Task: estimate the r²SCAN result for N2OSnV4 in P-6m2 (cell parameters taken from Ti4SnN2O).
Answer: ⟨dNN⟩ 2.171 angstrom and average distance from the V site to the atoms in its nearest-neighbour shell 2.098 angstrom

Task: estimate the r²SCAN result for PtZn2 in P-3m1 (cell parameters taken from PtAu2).
Answer: ⟨dNN⟩ 2.728 angstrom and mean distance d_avg of the 12 nearest atoms from the Zn site 2.906 angstrom

Task: estimate the r²SCAN result for stannite Cu2HgGeS4 in I-42m (+2.25% shear strain between [001] and [110]).
Answer: ⟨dNN⟩ 2.303 angstrom, shortest S nearest-neighbour distance 2.251 angstrom and first-shell S bond distance (max.) 2.579 angstrom

Task: estimate the HSE result for Hg5Mg2S7 in R3m ([0001], [1-100] shear strain component = +3%).
Answer: ⟨dNN⟩ 2.515 angstrom, shortest Mg nearest-neighbour distance 2.454 angstrom and first-shell Mg bond distance (max.) 2.493 angstrom

Q: What does r²SCAN give for CdBe2S2Se in Imm2 (+1.6% uniaxial strain along [100], other dimensions held)?
A: The ⟨dNN⟩ is 2.205 angstrom, the shortest Se nearest-neighbour distance is 2.245 angstrom and the first-shell Se bond distance (max.) is 2.245 angstrom.

Q: What does r²SCAN give for Si-III (ε_biax = -2.4% in the (001) plane) (remark: doubtful: the k-mesh, or the interpolation on it, may be too coarse)?
A: The ⟨dNN⟩ is 2.311 angstrom, the shortest Si nearest-neighbour distance is 2.311 angstrom and the first-shell Si bond distance (max.) is 2.374 angstrom.

Q: What does r2SCAN+D3(BJ) give for skippenite (Bi2Se2Te) in R-3m ([1-100], [11-20] shear strain component = +2.4%)?
A: The ⟨dNN⟩ is 2.929 angstrom, the shortest Bi nearest-neighbour distance is 2.855 angstrom and the first-shell Bi bond distance (max.) is 3.237 angstrom.

Task: estimate the GGA-PBEsol result for GaInSe2 in R3m (cell parameters taken from InAlSe2).
Answer: ⟨dNN⟩ 2.730 angstrom and mean distance d_avg of the 6 nearest atoms from the Ga site 2.608 angstrom

Task: estimate the r²SCAN result for AlFeMoV in P4mm (cell parameters taken from MoMnFeAl).
Answer: ⟨dNN⟩ 2.494 angstrom and mean distance d_avg of the 14 nearest atoms from the V site 2.710 angstrom

Q: What does r2SCAN+rVV10 give for PbCd2SeTe2 in P3m1 (on the lattice of PbGe2SeTe2)?
A: The ⟨dNN⟩ is 2.978 angstrom and the average distance from the Cd site to the atoms in its nearest-neighbour shell is 2.973 angstrom.

Task: estimate the GGA-PBEsol result for SSeTi2 in Imma (cell parameters taken from Zr2SeS).
Answer: ⟨dNN⟩ 2.502 angstrom and mean distance d_avg of the 10 nearest atoms from the Ti site 2.883 angstrom

Q: What does r2SCAN+rVV10 give for MoBr3 in C2/m (on the lattice of MoCl3)?
A: The ⟨dNN⟩ is 2.513 angstrom and the mean distance d_avg of the 2 nearest atoms from the Br site is 2.542 angstrom.

Q: What does r²SCAN give for Al3As2GaN2 in P3m1 (cell parameters taken from GaAl3N2P2)?
A: The ⟨dNN⟩ is 2.061 angstrom and the mean distance d_avg of the 4 nearest atoms from the As site is 2.316 angstrom.

Q: What does r²SCAN give for O8PbSiSn2 in C2/m (cell parameters taken from Sn2GeSiO8)?
A: The ⟨dNN⟩ is 1.850 angstrom and the mean distance d_avg of the 6 nearest atoms from the Pb site is 2.087 angstrom.

Q: What does r²SCAN give for H5K2Sc in P4/mmm (cell parameters taken from K2AlH5)?
A: The ⟨dNN⟩ is 2.110 angstrom and the mean distance d_avg of the 6 nearest atoms from the Sc site is 1.898 angstrom.

Q: What does r²SCAN give for Mg2S3Zn in P-3m1 (cell parameters taken from Mg2ZnSe3)?
A: The ⟨dNN⟩ is 2.699 angstrom and the mean distance d_avg of the 6 nearest atoms from the S site is 2.709 angstrom.